crystal  functional  remark  adatom energy at the step bottom relative to the terrace [eV]
single Ta adatom at a close-packed step on vicinal Cu(100)  r²SCAN+rVV10  the adatom is metastable, as it's lower once it enters or rearranges the surface; functionals disagree on its spin  -0.848